Computed values

SrMo2(PO4)3 (space group R-3c), (01-12) surface, ending in Sr over O and, on the other side, ending in O over PO2
functional: r2SCAN meta-GGA
average surface energy of the two slab faces: 1.02 J/m2
isotropic part of the mean tensile surface stress: -0.2 N/m

monoclinic Cu2ZnSnTe2Se2 (001) surface (space group C2), outermost layer Cu, subsurface Se and, on the other side, outermost layer Te, subsurface Zn
functional: r2SCAN+rVV10
average surface energy of the two slab faces: 0.69 J/m2
isotropic part of the mean tensile surface stress: 0.8 N/m

rhombohedral NiPtF2 (01-15) surface (space group R-3m), outermost layer F, subsurface Ni and, on the other side, outermost layer Pt, subsurface F
functional: r2SCAN+rVV10
average surface energy of the two slab faces: 0.38 J/m2
isotropic part of the mean tensile surface stress: -0.8 N/m

monoclinic ordered CuGa0.5Al0.5SeS (11-1) surface (space group C2), outermost layer S, subsurface Ga and, on the other side, outermost layer Cu, subsurface Se
functional: r2SCAN meta-GGA
average surface energy of the two slab faces: 0.48 J/m2
isotropic part of the mean tensile surface stress: 0.2 N/m

NdFe4Sb12 skutterudite (100) surface, outermost layer 4 Sb, subsurface 4 Fe and, on the other side, outermost layer NdSb4, subsurface 4 Sb
functional: r2SCAN meta-GGA
average surface energy of the two slab faces: 0.73 J/m2
isotropic part of the mean tensile surface stress: 0.1 N/m

orthorhombic Ho2NiSn6 (001) surface (space group Cmmm), outermost layer Ho2Sn2, subsurface NiSn4 and, on the other side, outermost layer NiSn4, subsurface Ho2Sn2
functional: r2SCAN meta-GGA
average surface energy of the two slab faces: 1.08 J/m2
isotropic part of the mean tensile surface stress: 1.1 N/m

half-Heusler ScNiSb (space group F-43m), (100) surface, ending in Ni over ScSb and, on the other side, ending in ScSb over Ni
functional: r2SCAN meta-GGA
average surface energy of the two slab faces: 1.57 J/m2
isotropic part of the mean tensile surface stress: 0.5 N/m

La8Cu3O16 (space group P1), (010) surface, ending in 2 O over La and, on the other side, ending in O over LaO
functional: r2SCAN meta-GGA
average surface energy of the two slab faces: 0.91 J/m2
isotropic part of the mean tensile surface stress: 0.0 N/m

orthorhombic MnPd7 (010) surface (space group Cmmm), outermost layer 2 Pd, subsurface 2 Pd and MnPd and, on the other side, outermost layer 2 Pd, subsurface MnPd
functional: r2SCAN meta-GGA
average surface energy of the two slab faces: 1.77 J/m2
isotropic part of the mean tensile surface stress: 1.3 N/m

cubic Cr23C6 (111) surface (space group Fm-3m), outermost layer 3 Cr, subsurface 3 Cr and 3 C
functional: r2SCAN meta-GGA
average surface energy of the two slab faces: 2.21 J/m2
isotropic part of the mean tensile surface stress: -0.3 N/m

orthorhombic Sr3Cu2O5 (112) surface (space group Immm), outermost layer SrO, subsurface Cu and, on the other side, outermost layer Cu, subsurface O
functional: r2SCAN meta-GGA
average surface energy of the two slab faces: 1.06 J/m2
energy of filled surface states above the top of the valence band: 0.37 eV
onset of empty surface states below the bulk CB edge: 0.23 eV
isotropic part of the mean tensile surface stress: 0.4 N/m

rhombohedral Sr3ZnPtO6 (01-12) surface (space group R-3c), outermost layer O, subsurface Sr and, on the other side, outermost layer O, subsurface SrZn
functional: r2SCAN meta-GGA
average surface energy of the two slab faces: 1.19 J/m2
energy of filled surface states above the top of the valence band: 0.14 eV
onset of empty surface states below the bulk CB edge: 1.99 eV
isotropic part of the mean tensile surface stress: 0.6 N/m

PbZrO3 (space group Amm2), (100) surface, ending in PbO over ZrO2 and, on the other side, ending in ZrO2 over PbO
functional: r2SCAN meta-GGA
average surface energy of the two slab faces: 0.92 J/m2
isotropic part of the mean tensile surface stress: 1.3 N/m

monoclinic Ag2HgSiSe2S2 (110) surface (space group C2), outermost layer a half-occupied layer of Hg, subsurface Se and, on the other side, outermost layer a half-occupied layer of Hg, subsurface S
functional: r2SCAN meta-GGA
average surface energy of the two slab faces: 0.30 J/m2
isotropic part of the mean tensile surface stress: -0.1 N/m

Ga8As7N (space group F-43m), (110) surface, ending in Ga over Ga2As4 and, on the other side, ending in Ga4As3N over Ga
functional: r2SCAN meta-GGA
average surface energy of the two slab faces: 0.58 J/m2
isotropic part of the mean tensile surface stress: 0.7 N/m

antiperovskite Co3InN (100) surface, outermost layer CoIn, subsurface Co2N and, on the other side, outermost layer Co2N, subsurface CoIn
functional: r2SCAN meta-GGA
average surface energy of the two slab faces: 1.35 J/m2
isotropic part of the mean tensile surface stress: 3.8 N/m

tetragonal Fe2MnAl (101) surface (space group I4mm), outermost layer a half-occupied layer of Fe, subsurface Mn and, on the other side, outermost layer a half-occupied layer of Fe, subsurface Al
functional: r2SCAN meta-GGA
average surface energy of the two slab faces: 2.20 J/m2
isotropic part of the mean tensile surface stress: 1.8 N/m

rhombohedral HgGa4As4S (01-120) surface (space group R3m), outermost layer S, subsurface HgGa4As4 and, on the other side, outermost layer HgGa4As4, subsurface S
functional: r2SCAN meta-GGA
average surface energy of the two slab faces: 0.64 J/m2
isotropic part of the mean tensile surface stress: 0.5 N/m

ScTi5N4 (space group C2/m), (001) surface, ending in Ti over N and Ti and, on the other side, ending in Ti over Ti and N
functional: r2SCAN meta-GGA
average surface energy of the two slab faces: 2.66 J/m2
isotropic part of the mean tensile surface stress: 0.1 N/m

monoclinic NiV4S8 (001) surface (space group C2/m), outermost layer 2 S, subsurface V and, on the other side, outermost layer S, subsurface S and 2 V
functional: r2SCAN meta-GGA
average surface energy of the two slab faces: 0.58 J/m2
isotropic part of the mean tensile surface stress: 1.1 N/m

TiP-type ZrAs (space group P63/mmc), (10-11) surface, ending in Zr over As and, on the other side, ending in As over Zr and As
functional: r2SCAN meta-GGA
average surface energy of the two slab faces: 1.35 J/m2
isotropic part of the mean tensile surface stress: 0.8 N/m

Hf3NbAl8 (space group R3m), (0001) surface, ending in Hf over Al, Hf and 3 Al and, on the other side, ending in 3 Al over Hf, Al and Nb
functional: r2SCAN meta-GGA
average surface energy of the two slab faces: 1.52 J/m2
isotropic part of the mean tensile surface stress: 2.3 N/m

DyRh2Ge2 (space group I4/mmm), (101) surface, ending in Rh over Ge and, on the other side, ending in Dy over Rh
functional: r2SCAN meta-GGA
average surface energy of the two slab faces: 1.69 J/m2
isotropic part of the mean tensile surface stress: 1.0 N/m

Sr2Bi2Ti2OF2 (space group I4/mmm), (101) surface, ending in Sr over F, Bi, Ti, Bi, F, Sr and TiO and, on the other side, ending in TiO over Sr
functional: r2SCAN meta-GGA
average surface energy of the two slab faces: 0.83 J/m2
isotropic part of the mean tensile surface stress: 0.8 N/m

orthorhombic NaNb3O8 (110) surface (space group Ibam), outermost layer O, subsurface O and 2 O and, on the other side, outermost layer 2 O, subsurface O and Na2Nb2
functional: r2SCAN meta-GGA
average surface energy of the two slab faces: 1.10 J/m2
energy of filled surface states above the top of the valence band: 0.44 eV
isotropic part of the mean tensile surface stress: 2.7 N/m

tetragonal BiCu3Se4 (110) surface (space group I-42m), outermost layer BiCuSe2, subsurface Se and, on the other side, outermost layer Se, subsurface 2 Cu
functional: r2SCAN meta-GGA
average surface energy of the two slab faces: 0.30 J/m2
isotropic part of the mean tensile surface stress: 0.5 N/m

monoclinic In3AsSe3 (20-1) surface (space group Cm), outermost layer Se, subsurface In and, on the other side, outermost layer In, subsurface As
functional: r2SCAN+rVV10
average surface energy of the two slab faces: 0.57 J/m2
isotropic part of the mean tensile surface stress: 0.3 N/m

filled skutterudite BaRu4Sb12 (211) surface, outermost layer Sb, subsurface Sb and BaRu2 and, on the other side, outermost layer Sb, subsurface Sb and Sb
functional: r2SCAN meta-GGA
average surface energy of the two slab faces: 1.09 J/m2
isotropic part of the mean tensile surface stress: 0.4 N/m

hexagonal Ca5As3 (0001) surface (space group P63/mcm), outermost layer 2 Ca, subsurface Ca3As3 and, on the other side, outermost layer Ca3As3, subsurface 2 Ca
functional: r2SCAN+rVV10
average surface energy of the two slab faces: 0.79 J/m2
isotropic part of the mean tensile surface stress: 0.4 N/m

tetragonal EuCuOSe (001) surface (space group P4/nmm), outermost layer a half-occupied layer of Se, subsurface 2 Cu and, on the other side, outermost layer a half-occupied layer of Se, subsurface Eu
functional: r2SCAN meta-GGA
average surface energy of the two slab faces: 0.82 J/m2
isotropic part of the mean tensile surface stress: -0.7 N/m

W2B (space group I4/mcm), (110) surface, ending in half a plane of W over 2 B and, on the other side, ending in half a plane of W over 2 W
functional: r2SCAN meta-GGA
average surface energy of the two slab faces: 3.78 J/m2
isotropic part of the mean tensile surface stress: 3.3 N/m

cubic YCr2Al20 (100) surface (space group Fd-3m), outermost layer Y (out of YAl4), subsurface 4 Al and, on the other side, outermost layer 2 Al, subsurface 4 Al (out of YAl4) and 2 Al
functional: r2SCAN meta-GGA
average surface energy of the two slab faces: 1.13 J/m2
isotropic part of the mean tensile surface stress: 2.5 N/m